compound	symmetry	method	remark	top optical phonon [cm⁻¹]
GdYGaAlO6	P-1	hybrid DFT (HSE06)	without LO-TO splitting	711